{"compound": "MgMn4S3Se2", "space_group": "R3m", "method": "MACE-MPA-0 (machine-learned potential)", "remark": "not the ground state; without LO-TO splitting", "top optical phonon [cm-1]": 312}
{"compound": "AlP", "space_group": "F-43m", "system": "on the lattice of AlAs", "method": "r2SCAN", "remark": "without LO-TO splitting", "top optical phonon [cm-1]": 385, "experiment": "unstrained AlP (zincblende, F-43m): zone-centre TO phonon 54.5 meV, or 440 cm⁻¹"}
{"compound": "ZrTi2SnS8", "space_group": "P2", "method": "GFN1-xTB (tight binding)", "remark": "doubtful: it relaxed to a cell whose proportions differ from the given one's by over 8%; without LO-TO splitting", "top optical phonon [cm-1]": 355}
{"compound": "MgRuAl", "space_group": "Amm2", "method": "PBEsol", "remark": "without LO-TO splitting", "top optical phonon [cm-1]": 433}
{"compound": "NbCr3Al2C2", "space_group": "P3m1", "method": "PBEsol", "remark": "without LO-TO splitting", "top optical phonon [cm-1]": 691}
{"compound": "K3MgZn2Sb3O12", "space_group": "C2", "method": "SevenNet-l3i5 (machine-learned potential)", "remark": "without LO-TO splitting", "top optical phonon [cm-1]": 774}
{"compound": "MnPt3Ni4", "space_group": "P4/mmm", "method": "LDA", "remark": "not the ground state; doubtful: the cell isn't fully relaxed; without LO-TO splitting", "top optical phonon [cm-1]": 279}
{"compound": "Y4SeTe2", "space_group": "R-3m", "method": "PBEsol", "remark": "without LO-TO splitting", "top optical phonon [cm-1]": 213}